First-principles data

Q: What does r2SCAN meta-GGA give for RhMo₄V₅ (P4/mmm)?
A: The lattice parameter a is 3.054 Å, the lattice parameter c is 15.20 Å, the D_calc is 8.684 g/cm^3, the nearest-neighbor distance averaged over all atoms is 2.629 Å and the closest atom–atom distance is 2.600 Å.

Task: estimate the HSE12s result for CuNiCo₂ (R3m).
Answer: magnetization M 1.18 μ_B/atom

Q: What does r2SCAN meta-GGA give for a neutral Ga-on-Hf antisite in Hf2Mn3Ga (R-3m) (24-atom cell, from the pure elements)?
A: The formation energy E_f is 0.88 eV.

Task: estimate the r2SCAN meta-GGA result for the (100) surface of AlRu₃Sc₂ (Cmmm) (6.5 Å slab).
Answer: WF 4.35 eV

Q: What does GGA-PBEsol give for the (101) surface of Hf2NiZnN (P4/nmm) (13.0 Å film)?
A: The DOS within ~0.2 eV of E_F is 0.540 states/eV per atom.

Q: What does r2SCAN+rVV10 give for the (110) surface of Al₃Mn₄Ta (P4/mmm) (6.3 Å slab)?
A: The WF is 4.60 eV.

Q: What does r2SCAN meta-GGA give for Sn₂O₃ (R3̄)?
A: The harmonic mean of the directional hole effective masses is 0.661 m₀.

Task: estimate the DFT-LDA result for InCu₂Rh (I4̄m2) (remark: doubtful: it includes the strain energy of another functional's geometry).
Answer: ΔH_f -0.08 eV atom⁻¹

Task: estimate the r2SCAN meta-GGA result for the (010) surface of GaMnMg₂N₄ (Pmn2₁) (11.4 Å slab).
Answer: magnetization M 0.25 μ_B/atom

Q: What does MACE-MPA-0 (machine-learned potential) give for the (112̄0) surface of VYN₂ (P6₃/mmc) (6.1 Å slab)?
A: The specific surface energy is 1.15 J m⁻².

Task: estimate the HSE06 hybrid DFT result for the (11-20) surface of Ta2MoCrN4 (P-6m2) (5.7 Å film) (remark: doubtful: it includes the strain energy of another functional's geometry).
Answer: specific surface energy 1.30 J m⁻²

Task: estimate the r2SCAN meta-GGA result for a neutral vacancy on the calcium sublattice in NiCaSb₂ (P4/nmm) (cell size N_atoms = 32).
Answer: DOS within ~0.4 eV of E_F 0.543 states/eV per atom

Q: What does GGA-PBEsol give for Zn₃ZrY₂ (P3̄m1)?
A: The calculated band gap E_g is 0.00 eV.

Task: estimate the HISS result for the (010) surface of CdMgSSe (Cm) (6.3 Å slab).
Answer: E_vac − E_VBM 6.93 eV

Task: estimate the r2SCAN meta-GGA result for the (010) surface of TiSc₅As₆ (C2/m) (5.7 Å slab).
Answer: DOS within ~0.2 eV of E_F 0.530 states/eV per atom

Q: What does GGA-PBEsol give for chlorine substituting for tellurium in a sheet of Sc₂PTe₂ (4.17% Cl-doped)?
A: The DOS within ~0.4 eV of E_F is 0.418 states/eV per atom.

Task: estimate the PET-OMat-S (machine-learned potential) result for the (110) surface of Cu₂AgAu (Pmmm) (8.8 Å slab).
Answer: specific surface energy 0.96 J m⁻²

Q: What does r2SCAN meta-GGA give for Cu substituting for Cd in Ag2CdSiS4 (Pmn21) (1 in 4) (remark: doubtful: the moment doesn't fit the electron count, so bands are partly filled on this k-mesh)?
A: The total spin moment m_s of the cell is 0.697 Bohr magnetons and the maximum spin magnetic moment on a single atom is 0.158 Bohr magnetons.

Q: What does HISS give for a film, in (111) orientation, of CeO₂ (approximately 9 Å thick)?
A: The E_vac − E_VBM is 7.78 eV.

Task: estimate the PET-OMAD-S (machine-learned potential) result for the (100) surface of AlGa₄Sb₅ (I4̄) (4.8 Å slab).
Answer: specific surface energy 0.77 J m⁻²

Task: estimate the r2SCAN meta-GGA result for Zn₅MgSSe₅ (Pm).
Answer: conduction-band effective mass 0.15 m₀

Q: What does SCAN give for Rh₂IrV (P4/mmm)?
A: The DOS within ~0.4 eV of E_F is 0.595 states/eV per atom.

Q: What does r2SCAN meta-GGA give for Al₄Nb₂Hf (I4/mmm)?
A: The DOS within ~0.4 eV of E_F is 0.384 states/eV per atom.

Q: What does GGA-PBEsol give for a film, in (110) orientation, of AlZnIr₂ (thickness ≈ 13 Å, Cu substituted for the outermost Ir) (remark: doubtful)?
A: The DOS within ~0.2 eV of E_F is 0.312 states/eV per atom.